Relaxed structures from a DFT study of F on C's site at the threading edge (a-type) dislocation in SiC (P63mc)

They can include metastable forms and reference structures, such as a clean host or a free molecule. Learned potentials proposed many of the starting structures, and made any amorphous part.

The defect in the dipole's cell (C239FSi240, charge +2, net moment 1 μB), relaxed in r2SCAN:
480
Lattice="13.9724 -16.1839 0.0157 16.7774 16.1839 -0.0009 0 0 10.0766" pbc="T T T"
Si 19.752 -5.733 0.013
Si 3.009 -3.272 0.006
Si 8.9 -3.33 0.009
Si 11.846 -3.203 0.008
Si 9.942 -0.523 0.006
Si 26.515 -0.413 0.014
Si 23.378 -0.312 0.028
Si 4.053 2.11 0.012
Si 7.651 2.102 0.024
Si 9.012 4.919 0.002
Si 16.814 13.042 0.001
Si 4.805 -0.774 0.076
Si 7.11 -0.801 0.11
C 5.957 -3.477 1.849
C 18.754 -0.126 1.81
C 19.76 2.527 1.848
C 14.846 -13.968 1.901
C 10.426 -11.257 1.891
C 13.495 -11.279 1.899
C 16.632 -11.31 1.909
C 8.994 -8.604 1.883
C 12.036 -8.61 1.893
C 15.116 -8.592 1.901
C 18.237 -8.557 1.908
C 21.334 -8.525 1.911
C 7.482 -6.015 1.875
C 10.5 -5.968 1.887
C 13.527 -5.91 1.896
C 16.613 -5.849 1.899
C 19.76 -5.701 1.913
C 22.887 -5.717 1.908
C 8.904 -3.365 1.884
C 3.022 -3.27 1.887
C 11.847 -3.228 1.896
C 14.877 -3.171 1.898
C 17.999 -3.062 1.903
C 24.621 -3.071 1.906
C 21.358 -2.83 1.903
C 7.291 -0.756 1.937
C 4.675 -0.685 1.926
C 1.837 -0.496 1.875
C 10.028 -0.543 1.885
C 12.96 -0.458 1.887
C 15.947 -0.397 1.886
C 26.547 -0.418 1.902
C 29.596 -0.448 1.899
C 23.495 -0.321 1.914
C 4.112 2.097 1.898
C 7.513 2.062 1.905
C 10.782 2.216 1.894
C 28.514 2.246 1.895
C 13.885 2.294 1.883
C 25.491 2.302 1.89
C 16.85 2.401 1.871
C 22.569 2.446 1.854
C 5.824 4.822 1.895
C 8.982 4.894 1.902
C 12.108 4.978 1.891
C 15.164 5.034 1.882
C 24.184 5.006 1.88
C 18.176 5.081 1.876
C 21.186 5.121 1.877
C 22.723 7.639 1.876
C 10.468 7.687 1.894
C 13.567 7.698 1.887
C 16.619 7.705 1.881
C 19.655 7.682 1.877
C 21.2 10.209 1.873
C 18.179 10.323 1.882
C 12.057 10.39 1.888
C 15.141 10.371 1.885
C 16.819 13.027 1.887
C 13.767 13.058 1.888
Si 21.121 1.341 2.021
Si 13.216 -14.864 2.527
Si 11.924 -12.165 2.526
Si 15.022 -12.185 2.525
Si 10.501 -9.495 2.525
Si 13.566 -9.498 2.527
Si 16.673 -9.492 2.528
Si 19.792 -9.501 2.527
Si 8.998 -6.864 2.523
Si 5.948 -6.821 2.52
Si 12.026 -6.842 2.525
Si 15.09 -6.793 2.526
Si 18.214 -6.705 2.529
Si 21.323 -6.66 2.532
Si 4.449 -4.253 2.514
Si 7.452 -4.296 2.515
Si 10.415 -4.215 2.522
Si 13.401 -4.127 2.525
Si 16.492 -4.052 2.526
Si 26.142 -4.008 2.534
Si 22.958 -3.88 2.541
Si 19.71 -3.818 2.542
Si 5.974 -1.776 2.511
Si 8.722 -1.619 2.522
Si 3.191 -1.508 2.533
Si 11.559 -1.443 2.521
Si 14.53 -1.389 2.517
Si 28.016 -1.352 2.531
Si 17.585 -1.307 2.518
Si 24.939 -1.307 2.538
Si 5.723 0.97 2.471
Si 9.287 1.18 2.505
Si 2.376 1.253 2.506
Si 12.436 1.317 2.512
Si 26.932 1.349 2.525
Si 15.465 1.382 2.506
Si 23.942 1.439 2.511
Si 18.378 1.549 2.482
Si 4.215 3.915 2.502
Si 7.424 3.9 2.502
Si 10.595 4.022 2.511
Si 13.682 4.089 2.512
Si 25.655 4.07 2.52
Si 16.698 4.161 2.507
Si 22.645 4.193 2.504
Si 19.706 4.253 2.502
Si 8.929 6.733 2.517
Si 12.034 6.785 2.517
Si 15.102 6.809 2.516
Si 18.137 6.832 2.514
Si 21.184 6.846 2.519
Si 24.231 6.755 2.518
Si 19.666 9.413 2.519
Si 10.475 9.513 2.518
Si 13.588 9.484 2.517
Si 16.643 9.466 2.518
Si 15.261 12.143 2.518
Si 18.269 12.076 2.521
Si 17.068 14.802 2.516
Si 21.816 -1.028 2.617
C 5.954 -1.865 4.328
C 13.251 -14.869 4.427
C 11.938 -12.175 4.421
C 15.037 -12.188 4.425
C 10.504 -9.507 4.416
C 13.572 -9.505 4.422
C 16.679 -9.494 4.43
C 19.795 -9.515 4.436
C 9 -6.876 4.405
C 12.025 -6.855 4.416
C 5.943 -6.831 4.4
C 15.087 -6.797 4.426
C 18.216 -6.71 4.436
C 21.325 -6.671 4.438
C 4.442 -4.282 4.386
C 7.453 -4.328 4.391
C 10.412 -4.241 4.405
C 13.384 -4.139 4.419
C 16.482 -4.05 4.43
C 26.154 -4.006 4.435
C 22.954 -3.898 4.45
C 19.719 -3.814 4.446
C 8.748 -1.695 4.402
C 3.231 -1.53 4.407
C 11.524 -1.468 4.414
C 14.501 -1.406 4.412
C 28.046 -1.359 4.426
C 17.584 -1.309 4.405
C 24.931 -1.292 4.43
C 5.665 1.053 4.416
C 9.269 1.179 4.422
C 2.408 1.257 4.417
C 12.404 1.305 4.417
C 26.95 1.34 4.419
C 15.457 1.362 4.408
C 23.897 1.431 4.405
C 18.457 1.51 4.39
C 4.218 3.924 4.412
C 7.417 3.873 4.416
C 10.585 4.009 4.415
C 13.673 4.07 4.412
C 16.703 4.131 4.406
C 25.658 4.057 4.416
C 22.658 4.22 4.393
C 19.693 4.263 4.391
C 8.924 6.717 4.419
C 12.032 6.771 4.416
C 15.103 6.791 4.411
C 18.131 6.826 4.4
C 21.18 6.84 4.397
C 24.233 6.758 4.404
C 19.663 9.401 4.397
C 10.476 9.5 4.422
C 13.594 9.476 4.415
C 16.648 9.458 4.406
C 15.281 12.135 4.41
C 18.285 12.065 4.4
C 17.111 14.787 4.412
C 21.74 -1.095 4.452
F 21.166 1.884 4.587
Si 14.878 -13.972 5.049
Si 10.448 -11.262 5.048
Si 13.513 -11.285 5.046
Si 16.639 -11.316 5.042
Si 9.005 -8.601 5.044
Si 12.042 -8.618 5.045
Si 15.118 -8.599 5.045
Si 18.237 -8.573 5.047
Si 21.333 -8.544 5.049
Si 7.48 -6.028 5.042
Si 10.496 -5.981 5.044
Si 13.516 -5.922 5.045
Si 16.605 -5.86 5.048
Si 19.759 -5.73 5.047
Si 5.951 -3.52 5.046
Si 8.892 -3.418 5.049
Si 3.046 -3.282 5.034
Si 11.816 -3.245 5.043
Si 14.843 -3.187 5.044
Si 4.787 -0.703 5.002
Si 12.893 -0.474 5.048
Si 15.885 -0.405 5.045
Si 23.439 -0.335 5.044
Si 7.501 2.021 5.04
Si 4.111 2.111 5.024
Si 10.755 2.21 5.038
Si 28.548 2.239 5.05
Si 13.853 2.283 5.04
Si 16.838 2.376 5.048
Si 5.822 4.808 5.032
Si 8.97 4.869 5.028
Si 12.093 4.965 5.034
Si 15.15 5.02 5.038
Si 24.219 5.04 5.043
Si 18.147 5.107 5.039
Si 21.186 5.143 5.043
Si 22.723 7.645 5.041
Si 10.467 7.669 5.034
Si 13.564 7.69 5.036
Si 16.613 7.709 5.037
Si 19.65 7.689 5.038
Si 21.197 10.203 5.039
Si 18.186 10.323 5.036
Si 12.065 10.385 5.037
Si 15.152 10.368 5.037
Si 16.85 13.02 5.037
Si 13.798 13.054 5.036
Si 22.898 -5.743 5.051
Si 17.986 -3.086 5.05
Si 24.636 -3.073 5.054
Si 21.39 -2.88 5.054
Si 7.26 -1.012 5.095
Si 9.956 -0.561 5.064
Si 1.913 -0.504 5.058
Si 29.653 -0.456 5.055
Si 26.585 -0.428 5.052
Si 18.841 -0.189 5.071
Si 25.522 2.294 5.052
Si 19.65 2.632 5.113
Si 22.733 2.581 5.111
C 14.865 -13.969 6.942
C 10.437 -11.252 6.932
C 13.503 -11.274 6.935
C 16.629 -11.307 6.937
C 9.004 -8.581 6.923
C 12.038 -8.6 6.931
C 15.115 -8.589 6.938
C 18.236 -8.573 6.946
C 21.335 -8.541 6.948
C 7.484 -5.998 6.915
C 10.493 -5.949 6.925
C 13.518 -5.902 6.934
C 16.611 -5.851 6.943
C 19.752 -5.734 6.948
C 5.952 -3.498 6.906
C 3.04 -3.281 6.904
C 8.868 -3.35 6.914
C 11.812 -3.222 6.926
C 14.856 -3.17 6.933
C 17.999 -3.074 6.944
C 5.13 -0.783 6.876
C 6.769 -0.806 6.89
C 2.036 -0.51 6.939
C 9.803 -0.548 6.941
C 12.867 -0.47 6.932
C 29.678 -0.454 6.942
C 15.906 -0.42 6.923
C 26.599 -0.423 6.939
C 18.94 -0.317 6.906
C 23.549 -0.336 6.921
C 4.11 2.115 6.927
C 7.588 2.093 6.937
C 10.801 2.229 6.933
C 28.539 2.243 6.936
C 13.886 2.288 6.927
C 25.513 2.297 6.933
C 16.885 2.355 6.921
C 22.625 2.543 6.916
C 19.764 2.57 6.916
C 5.833 4.801 6.933
C 8.998 4.905 6.924
C 12.115 4.985 6.926
C 15.174 5.027 6.923
C 18.169 5.111 6.914
C 24.205 5.053 6.92
C 21.186 5.177 6.903
C 10.471 7.688 6.93
C 13.571 7.703 6.926
C 16.619 7.721 6.919
C 19.65 7.71 6.912
C 22.726 7.672 6.914
C 21.197 10.223 6.911
C 18.183 10.336 6.915
C 12.055 10.399 6.931
C 15.148 10.382 6.923
C 16.847 13.031 6.919
C 13.78 13.064 6.925
C 22.879 -5.724 6.952
C 24.598 -3.061 6.95
C 21.307 -2.859 6.961
Si 4.578 -2.491 7.546
Si 13.36 -13.051 7.569
Si 16.524 -13.11 7.571
Si 11.994 -10.37 7.567
Si 15.084 -10.392 7.566
Si 18.23 -10.43 7.568
Si 8.972 -10.31 7.567
Si 7.493 -7.708 7.563
Si 10.524 -7.702 7.565
Si 13.567 -7.693 7.565
Si 16.661 -7.674 7.567
Si 19.777 -7.608 7.569
Si 22.876 -7.581 7.571
Si 5.957 -5.179 7.563
Si 8.962 -5.093 7.567
Si 11.965 -5.007 7.563
Si 15.019 -4.972 7.564
Si 18.13 -4.894 7.565
Si 24.49 -4.864 7.569
Si 21.31 -4.768 7.571
Si 7.34 -2.543 7.569
Si 10.242 -2.329 7.564
Si 13.25 -2.261 7.561
Si 16.323 -2.211 7.561
Si 26.258 -2.198 7.57
Si 19.513 -2.091 7.558
Si 23.074 -2.089 7.574
Si 3.757 0.342 7.567
Si 8.085 0.339 7.587
Si 0.563 0.444 7.561
Si 11.228 0.452 7.569
Si 14.284 0.508 7.564
Si 25.166 0.528 7.57
Si 28.214 0.475 7.572
Si 17.283 0.588 7.558
Si 22.337 0.828 7.562
Si 20.118 0.872 7.562
Si 5.841 2.93 7.57
Si 9.126 3.096 7.558
Si 12.279 3.194 7.558
Si 27.081 3.171 7.569
Si 15.319 3.255 7.559
Si 24.151 3.333 7.572
Si 18.246 3.392 7.566
Si 21.203 3.502 7.567
Si 7.39 5.779 7.555
Si 10.521 5.866 7.554
Si 13.616 5.919 7.556
Si 16.643 5.976 7.559
Si 19.66 6.005 7.562
Si 22.724 5.969 7.565
Si 21.191 8.517 7.56
Si 12.022 8.599 7.555
Si 15.099 8.613 7.556
Si 18.143 8.598 7.557
Si 19.728 11.162 7.556
Si 13.636 11.285 7.555
Si 16.705 11.264 7.555
Si 18.424 13.902 7.555
Si 15.383 13.957 7.555
C 8.954 -10.311 9.448
C 7.493 -7.698 9.442
C 5.961 -5.152 9.434
C 8.979 -5.078 9.449
C 4.521 -2.479 9.428
C 7.398 -2.502 9.435
C 3.566 0.369 9.435
C 8.286 0.379 9.443
C 11.343 0.475 9.45
C 17.428 0.606 9.433
C 15.368 3.268 9.442
C 24.109 3.328 9.435
C 18.289 3.388 9.425
C 21.204 3.526 9.419
C 13.634 5.927 9.45
C 16.661 5.975 9.443
C 19.667 6.008 9.438
C 22.723 5.972 9.439
C 21.196 8.521 9.44
C 15.1 8.618 9.448
C 18.142 8.598 9.443
C 19.715 11.164 9.444
C 16.689 11.271 9.449
C 18.373 13.912 9.446
C 15.334 13.966 9.449
C 14.435 -15.726 9.46
C 16.493 -13.101 9.474
C 13.319 -13.042 9.464
C 11.976 -10.364 9.458
C 15.071 -10.384 9.467
C 18.23 -10.427 9.475
C 10.522 -7.697 9.452
C 13.567 -7.682 9.462
C 16.664 -7.664 9.468
C 19.776 -7.591 9.476
C 22.878 -7.57 9.476
C 11.982 -4.989 9.458
C 15.038 -4.954 9.462
C 18.142 -4.874 9.468
C 24.478 -4.854 9.47
C 21.31 -4.753 9.481
C 10.296 -2.304 9.453
C 13.305 -2.241 9.458
C 16.375 -2.186 9.462
C 26.211 -2.187 9.469
C 19.558 -2.06 9.477
C 23.028 -2.081 9.476
C 14.386 0.527 9.451
C 25.036 0.549 9.465
C 28.127 0.486 9.463
C 22.049 0.849 9.454
C 20.408 0.882 9.463
C 5.847 2.89 9.468
C 9.162 3.113 9.465
C 12.324 3.209 9.455
C 27.036 3.18 9.455
C 7.393 5.784 9.462
C 10.536 5.879 9.459
C 12.023 8.607 9.454
C 13.619 11.293 9.451
Si 22.589 2.543 10.046
Si 19.803 2.581 10.038
Si 14.819 -13.963 10.087
Si 13.486 -11.267 10.086
Si 16.614 -11.302 10.088
Si 10.424 -11.239 10.084
Si 9 -8.57 10.082
Si 12.035 -8.591 10.083
Si 15.111 -8.583 10.084
Si 18.234 -8.568 10.086
Si 21.334 -8.533 10.089
Si 7.485 -5.974 10.081
Si 10.501 -5.939 10.082
Si 13.528 -5.89 10.082
Si 16.618 -5.843 10.081
Si 22.882 -5.723 10.086
Si 5.953 -3.434 10.064
Si 14.886 -3.155 10.081
Si 18.02 -3.062 10.08
Si 24.584 -3.056 10.087
Si 21.317 -2.889 10.081
Si 1.907 -0.498 10.069
Si 12.951 -0.451 10.079
Si 15.998 -0.398 10.074
Si 29.601 -0.444 10.089
Si 19.111 -0.285 10.083
Si 10.849 2.243 10.079
Si 13.929 2.305 10.072
Si 25.478 2.309 10.084
Si 28.497 2.251 10.085
Si 16.919 2.374 10.065
Si 5.833 4.8 10.072
Si 12.131 4.999 10.075
Si 15.186 5.045 10.072
Si 18.185 5.125 10.076
Si 24.195 5.06 10.081
Si 21.191 5.2 10.082
Si 10.477 7.697 10.074
Si 13.573 7.715 10.073
Si 16.621 7.73 10.075
Si 19.654 7.727 10.078
Si 22.731 7.686 10.078
Si 21.202 10.246 10.077
Si 18.174 10.343 10.077
Si 12.05 10.406 10.072
Si 15.138 10.391 10.074
Si 13.752 13.074 10.075

The defect in the dipole's cell (C239FSi240, charge +2, net moment 1 μB), relaxed in r2SCAN:
480
Lattice="13.9724 -16.1839 0.0157 16.7774 16.1839 -0.0009 0 0 10.0766" pbc="T T T"
Si 10.43 -11.228 0.01
Si 8.997 -8.573 0.008
Si 3.008 -3.278 0.006
Si 8.896 -3.332 0.009
Si 11.84 -3.199 0.007
Si 9.934 -0.521 0.005
Si 26.529 -0.405 0.016
Si 19.115 -0.26 0.011
Si 4.057 2.11 0.012
Si 7.648 2.103 0.023
Si 25.485 2.335 0.011
Si 28.511 2.264 0.012
Si 22.57 2.522 0.012
Si 24.19 5.052 0.01
Si 21.189 5.179 0.015
Si 19.655 7.714 0.005
Si 22.727 7.675 0.006
Si 16.817 13.04 0
Si 4.801 -0.778 0.078
Si 7.104 -0.802 0.11
C 5.953 -3.481 1.849
C 18.742 -0.13 1.812
C 14.859 -13.965 1.901
C 13.506 -11.273 1.899
C 16.637 -11.309 1.907
C 10.441 -11.247 1.892
C 8.996 -8.602 1.886
C 12.04 -8.604 1.893
C 15.118 -8.588 1.899
C 18.235 -8.557 1.902
C 21.331 -8.523 1.904
C 7.479 -6.018 1.877
C 10.497 -5.965 1.888
C 13.524 -5.905 1.894
C 16.608 -5.847 1.894
C 19.755 -5.705 1.899
C 22.883 -5.713 1.898
C 8.897 -3.363 1.885
C 3.02 -3.274 1.887
C 11.841 -3.224 1.895
C 14.87 -3.166 1.896
C 17.991 -3.063 1.898
C 24.622 -3.07 1.898
C 21.366 -2.833 1.885
C 7.279 -0.752 1.939
C 4.67 -0.689 1.927
C 1.839 -0.496 1.875
C 10.018 -0.54 1.884
C 12.947 -0.453 1.888
C 15.931 -0.392 1.889
C 26.557 -0.411 1.904
C 29.603 -0.445 1.899
C 23.495 -0.324 1.937
C 4.118 2.095 1.897
C 7.511 2.063 1.904
C 10.771 2.221 1.892
C 13.867 2.302 1.882
C 25.524 2.314 1.885
C 28.535 2.254 1.896
C 16.828 2.406 1.863
C 22.59 2.442 1.886
C 19.76 2.504 1.876
C 5.824 4.823 1.891
C 8.976 4.898 1.899
C 12.098 4.984 1.89
C 15.153 5.039 1.882
C 24.193 5.01 1.886
C 18.17 5.079 1.88
C 21.185 5.104 1.885
C 22.721 7.632 1.881
C 10.463 7.692 1.889
C 13.562 7.702 1.885
C 16.617 7.704 1.883
C 19.654 7.674 1.881
C 21.198 10.204 1.875
C 18.178 10.319 1.883
C 12.055 10.393 1.883
C 15.14 10.371 1.884
C 16.82 13.026 1.887
C 13.769 13.061 1.886
Si 21.704 -0.923 2.305
Si 13.234 -14.858 2.527
Si 11.935 -12.154 2.528
Si 15.029 -12.182 2.524
Si 10.504 -9.486 2.527
Si 13.568 -9.492 2.527
Si 16.672 -9.492 2.525
Si 19.789 -9.503 2.522
Si 8.995 -6.864 2.525
Si 5.944 -6.831 2.523
Si 12.024 -6.836 2.525
Si 15.084 -6.79 2.523
Si 18.203 -6.71 2.52
Si 21.319 -6.664 2.52
Si 4.447 -4.261 2.515
Si 7.448 -4.301 2.516
Si 10.409 -4.213 2.522
Si 13.394 -4.122 2.523
Si 16.481 -4.049 2.52
Si 26.146 -4.01 2.525
Si 22.955 -3.876 2.512
Si 19.687 -3.833 2.516
Si 5.967 -1.782 2.511
Si 8.713 -1.616 2.522
Si 3.19 -1.513 2.533
Si 11.549 -1.438 2.52
Si 14.517 -1.381 2.513
Si 17.569 -1.297 2.509
Si 24.95 -1.305 2.509
Si 28.028 -1.349 2.523
Si 5.735 0.958 2.468
Si 9.281 1.184 2.505
Si 2.387 1.251 2.505
Si 12.423 1.325 2.512
Si 15.447 1.396 2.509
Si 26.958 1.366 2.525
Si 23.979 1.468 2.514
Si 18.351 1.557 2.491
Si 4.218 3.913 2.5
Si 7.423 3.9 2.499
Si 10.589 4.026 2.509
Si 13.674 4.096 2.513
Si 25.667 4.088 2.524
Si 16.69 4.167 2.511
Si 19.695 4.238 2.529
Si 22.657 4.194 2.534
Si 8.926 6.733 2.512
Si 12.031 6.788 2.514
Si 15.099 6.811 2.517
Si 18.136 6.822 2.521
Si 21.182 6.826 2.526
Si 24.231 6.753 2.525
Si 19.667 9.401 2.522
Si 10.474 9.513 2.508
Si 13.589 9.484 2.514
Si 16.644 9.46 2.519
Si 15.265 12.14 2.516
Si 18.27 12.068 2.521
Si 17.074 14.799 2.515
Si 21.143 1.556 2.627
C 5.951 -1.871 4.327
C 13.279 -14.864 4.428
C 11.956 -12.161 4.424
C 15.046 -12.186 4.425
C 10.515 -9.49 4.417
C 13.577 -9.497 4.422
C 16.677 -9.495 4.427
C 19.792 -9.516 4.431
C 8.998 -6.876 4.407
C 5.941 -6.841 4.403
C 12.025 -6.847 4.416
C 15.084 -6.793 4.423
C 18.202 -6.724 4.427
C 21.319 -6.678 4.429
C 4.439 -4.289 4.388
C 7.449 -4.332 4.391
C 10.408 -4.24 4.405
C 13.378 -4.134 4.417
C 16.473 -4.048 4.424
C 26.146 -4.003 4.428
C 19.693 -3.867 4.429
C 22.937 -3.894 4.431
C 8.742 -1.696 4.401
C 3.232 -1.536 4.407
C 11.513 -1.466 4.413
F 21.448 -1.524 4.353
C 14.484 -1.403 4.409
C 28.074 -1.363 4.421
C 17.583 -1.315 4.395
C 24.972 -1.314 4.405
C 5.671 1.05 4.415
C 9.255 1.181 4.422
C 2.421 1.255 4.417
C 12.376 1.312 4.417
C 15.401 1.383 4.413
C 27.005 1.367 4.425
C 21.16 1.536 4.437
C 24.059 1.522 4.409
C 18.304 1.572 4.396
C 4.221 3.923 4.41
C 7.413 3.873 4.413
C 10.575 4.013 4.413
C 13.656 4.081 4.413
C 25.691 4.096 4.419
C 16.672 4.157 4.408
C 19.677 4.233 4.406
C 22.673 4.191 4.411
C 8.92 6.718 4.415
C 12.024 6.778 4.414
C 15.091 6.803 4.41
C 18.127 6.816 4.405
C 21.178 6.819 4.404
C 24.236 6.751 4.41
C 19.662 9.39 4.4
C 10.473 9.504 4.414
C 13.589 9.482 4.412
C 16.646 9.455 4.406
C 15.28 12.134 4.408
C 18.284 12.059 4.4
C 17.122 14.783 4.41
Si 14.897 -13.969 5.049
Si 13.525 -11.276 5.046
Si 16.643 -11.317 5.04
Si 9 -8.603 5.046
Si 12.046 -8.607 5.046
Si 15.118 -8.595 5.044
Si 18.231 -8.582 5.043
Si 21.33 -8.554 5.043
Si 7.475 -6.035 5.043
Si 10.491 -5.98 5.044
Si 13.512 -5.915 5.043
Si 16.595 -5.859 5.044
Si 19.737 -5.773 5.039
Si 22.896 -5.766 5.042
Si 5.948 -3.527 5.047
Si 8.886 -3.421 5.048
Si 3.046 -3.29 5.035
Si 11.808 -3.242 5.042
Si 14.832 -3.18 5.042
Si 17.962 -3.08 5.05
Si 4.787 -0.708 5.002
Si 12.874 -0.464 5.048
Si 7.495 2.017 5.037
Si 4.12 2.107 5.022
Si 10.74 2.213 5.037
Si 13.822 2.294 5.042
Si 19.761 2.498 5.041
Si 22.591 2.45 5.048
Si 5.822 4.804 5.029
Si 8.965 4.868 5.025
Si 12.084 4.97 5.033
Si 15.138 5.034 5.038
Si 24.203 5.022 5.049
Si 18.158 5.082 5.042
Si 21.181 5.1 5.038
Si 22.718 7.629 5.043
Si 10.463 7.667 5.03
Si 13.561 7.695 5.035
Si 16.615 7.702 5.038
Si 19.651 7.67 5.04
Si 21.195 10.192 5.041
Si 18.188 10.313 5.036
Si 12.066 10.385 5.033
Si 15.154 10.365 5.036
Si 16.855 13.016 5.036
Si 13.804 13.052 5.035
Si 10.466 -11.237 5.051
Si 21.323 -3.109 5.062
Si 24.637 -3.08 5.056
Si 7.256 -1.02 5.097
Si 9.947 -0.559 5.064
Si 1.922 -0.505 5.058
Si 15.832 -0.37 5.05
Si 26.683 -0.383 5.064
Si 29.683 -0.447 5.057
Si 18.63 -0.054 5.114
Si 28.589 2.257 5.053
Si 16.785 2.416 5.052
Si 25.598 2.365 5.064
Si 23.903 -0.1 5.152
C 14.878 -13.965 6.943
C 13.513 -11.266 6.936
C 16.634 -11.305 6.936
C 10.45 -11.238 6.935
C 9.006 -8.58 6.926
C 12.042 -8.592 6.932
C 15.117 -8.584 6.936
C 18.233 -8.573 6.941
C 21.332 -8.541 6.942
C 7.482 -6.003 6.917
C 10.491 -5.947 6.925
C 13.517 -5.896 6.932
C 16.607 -5.848 6.939
C 19.744 -5.739 6.939
C 22.876 -5.723 6.942
C 5.949 -3.503 6.907
C 8.864 -3.351 6.914
C 3.038 -3.285 6.904
C 11.806 -3.218 6.925
C 14.849 -3.163 6.931
C 17.987 -3.073 6.936
C 24.6 -3.057 6.94
C 21.296 -2.847 6.915
C 5.129 -0.786 6.876
C 6.765 -0.809 6.89
C 2.041 -0.511 6.939
C 9.795 -0.546 6.94
C 12.855 -0.463 6.931
C 15.889 -0.407 6.925
C 26.616 -0.408 6.944
C 29.69 -0.45 6.942
C 18.919 -0.306 6.894
C 23.558 -0.32 6.911
C 4.115 2.115 6.926
C 7.582 2.093 6.935
C 10.788 2.234 6.933
C 13.867 2.3 6.931
C 25.541 2.323 6.946
C 28.558 2.255 6.941
C 16.858 2.373 6.931
C 22.642 2.542 6.909
C 19.746 2.565 6.906
C 5.832 4.801 6.931
C 8.992 4.907 6.921
C 12.105 4.992 6.925
C 15.162 5.037 6.925
C 18.163 5.107 6.92
C 24.212 5.053 6.927
C 21.185 5.161 6.908
C 10.467 7.692 6.925
C 13.565 7.709 6.924
C 16.616 7.72 6.92
C 19.649 7.7 6.915
C 22.724 7.663 6.918
C 21.195 10.216 6.913
C 18.182 10.331 6.916
C 12.053 10.403 6.926
C 15.147 10.383 6.922
C 16.849 13.029 6.919
C 13.782 13.068 6.921
Si 4.576 -2.496 7.546
Si 19.478 -2.067 7.541
Si 23.081 -2.087 7.542
Si 20.11 0.889 7.546
Si 22.323 0.858 7.549
Si 16.533 -13.108 7.57
Si 13.376 -13.041 7.572
Si 12.001 -10.36 7.569
Si 15.09 -10.387 7.566
Si 18.231 -10.431 7.566
Si 8.97 -10.31 7.57
Si 7.488 -7.715 7.565
Si 10.521 -7.701 7.566
Si 13.567 -7.687 7.565
Si 16.658 -7.672 7.563
Si 19.772 -7.616 7.565
Si 22.874 -7.588 7.566
Si 5.954 -5.186 7.564
Si 8.957 -5.096 7.568
Si 11.96 -5.003 7.563
Si 15.013 -4.965 7.562
Si 18.12 -4.892 7.56
Si 24.492 -4.866 7.564
Si 21.303 -4.789 7.563
Si 7.335 -2.546 7.57
Si 10.235 -2.328 7.564
Si 13.24 -2.253 7.561
Si 16.307 -2.197 7.559
Si 26.27 -2.19 7.568
Si 3.762 0.341 7.568
Si 8.079 0.338 7.585
Si 0.576 0.449 7.562
Si 11.216 0.457 7.568
Si 14.265 0.524 7.567
Si 28.241 0.493 7.58
Si 17.253 0.62 7.572
Si 25.213 0.579 7.6
Si 5.842 2.928 7.569
Si 9.119 3.096 7.556
Si 12.267 3.2 7.559
Si 27.101 3.193 7.579
Si 15.307 3.267 7.565
Si 24.135 3.334 7.575
Si 18.257 3.384 7.566
Si 21.196 3.473 7.562
Si 7.387 5.776 7.551
Si 10.516 5.867 7.552
Si 13.611 5.923 7.556
Si 16.645 5.971 7.56
Si 19.662 5.988 7.563
Si 22.716 5.954 7.567
Si 21.189 8.506 7.562
Si 12.021 8.6 7.552
Si 15.101 8.611 7.556
Si 18.145 8.588 7.558
Si 19.728 11.154 7.557
Si 13.639 11.285 7.553
Si 16.708 11.259 7.555
Si 18.427 13.899 7.556
Si 15.391 13.96 7.554
C 7.49 -7.703 9.445
C 5.958 -5.156 9.435
C 4.519 -2.481 9.428
C 7.394 -2.503 9.436
C 23.025 -2.075 9.448
C 3.567 0.37 9.435
C 8.278 0.38 9.442
C 11.333 0.48 9.449
C 17.417 0.612 9.438
C 22.04 0.839 9.442
C 20.405 0.871 9.435
C 15.355 3.277 9.444
C 24.099 3.317 9.447
C 18.301 3.375 9.436
C 21.203 3.509 9.43
C 13.626 5.933 9.449
C 16.66 5.971 9.445
C 19.668 5.999 9.442
C 22.72 5.964 9.444
C 21.195 8.515 9.442
C 15.099 8.617 9.448
C 18.142 8.593 9.445
C 19.714 11.16 9.445
C 13.619 11.295 9.448
C 16.689 11.27 9.448
C 18.374 13.912 9.446
C 15.336 13.969 9.449
C 14.441 -15.723 9.46
C 16.5 -13.098 9.473
C 13.332 -13.035 9.465
C 11.984 -10.356 9.46
C 15.077 -10.379 9.466
C 18.231 -10.425 9.472
C 8.955 -10.313 9.452
C 10.522 -7.696 9.454
C 13.569 -7.676 9.461
C 16.664 -7.66 9.464
C 19.774 -7.59 9.47
C 22.874 -7.566 9.469
C 8.975 -5.079 9.45
C 11.979 -4.986 9.458
C 15.035 -4.948 9.459
C 18.137 -4.871 9.461
C 24.477 -4.85 9.462
C 21.305 -4.753 9.467
C 10.29 -2.302 9.453
C 13.299 -2.235 9.457
C 16.37 -2.179 9.46
C 26.214 -2.18 9.465
C 19.553 -2.058 9.46
C 14.373 0.535 9.453
C 28.138 0.494 9.466
C 25.046 0.554 9.479
C 5.846 2.892 9.466
C 9.155 3.116 9.463
C 12.312 3.216 9.455
C 27.052 3.191 9.459
C 7.389 5.787 9.458
C 10.529 5.884 9.456
C 12.019 8.612 9.45
Si 21.302 -2.889 10.043
Si 14.829 -13.959 10.088
Si 13.492 -11.259 10.087
Si 16.617 -11.3 10.087
Si 12.036 -8.585 10.084
Si 15.111 -8.578 10.082
Si 18.231 -8.569 10.081
Si 21.331 -8.534 10.083
Si 7.481 -5.98 10.082
Si 10.497 -5.939 10.083
Si 13.524 -5.885 10.081
Si 16.611 -5.84 10.076
Si 19.74 -5.736 10.076
Si 22.882 -5.725 10.075
Si 5.95 -3.439 10.064
Si 14.88 -3.148 10.079
Si 18.013 -3.055 10.07
Si 24.584 -3.051 10.072
Si 1.911 -0.499 10.069
Si 12.941 -0.444 10.079
Si 15.989 -0.385 10.078
Si 29.612 -0.441 10.089
Si 23.363 -0.293 10.084
Si 10.841 2.248 10.078
Si 13.92 2.315 10.074
Si 16.916 2.389 10.065
Si 19.82 2.548 10.082
Si 5.831 4.8 10.069
Si 9.008 4.921 10.076
Si 12.126 5.004 10.074
Si 15.182 5.05 10.074
Si 18.189 5.11 10.08
Si 10.475 7.698 10.069
Si 13.573 7.716 10.072
Si 16.623 7.723 10.077
Si 21.201 10.237 10.079
Si 18.175 10.335 10.078
Si 12.052 10.407 10.066
Si 15.141 10.388 10.073
Si 13.757 13.074 10.071
